First-principles data

Calculations on a surface Al atom (bonded to 3 O, and to F of the adsorbate; 0.3 Å above the adsorbate-free surface's top heavy atom) beside reacted WF6 (split into F4W (on Al and O) and 2 × F (on Al)) on bare α-Al2O3(0001) (coverage 0.73 per nm²) with PBEsol ΔSCF on r2SCAN+rVV10 geometries (remark: its lab check passed, but had no case like this; its calibration, in a metal, may not carry over; other products may be lower) yield an Al 2p3/2 core-level binding energy (CLBE, from the surface's pre-adsorption vacuum level, aligned to one measured peak) of 79.05 eV.